{"compound": "baddeleyite (ZrO2)", "system": "Ir_Zr defect, charge +2, spin 3/2, about C1 symmetry, nucleus: Zr with 7 O at 2.04 to 2.25 Å, 3.23 Å from the atom with the most spin", "method": "r2SCAN on HSE06 geometries", "remark": "hardly checked against measurements for such a metal; the isotropic part is numerically unsure by about 3 MHz; the isotropic part lacks core polarization; in a test radical the isotropic part was over 25% off the all-electron value", "a_iso(⁹¹Zr) [MHz]": -5.44}
{"compound": "HfZrO4", "space_group": "Pc", "system": "W on Hf's site next to a vacancy of O, polar orthorhombic phase, Hf and Zr in alternate (001) planes, charge +3, spin 1/2, on the O site with 2 Hf and 2 Zr at a mean 2.19 Å, about C1 symmetry, nucleus: Zr with 7 O at 2.03 to 2.32 Å, 3.4 Å from the atom with the most spin", "method": "DD-PBE0 on HSE06 geometries", "remark": "hardly checked against measurements for such a metal; the isotropic part is numerically unsure by about 3 MHz; the isotropic part lacks core polarization", "a_iso(⁹¹Zr) [MHz]": -25.9}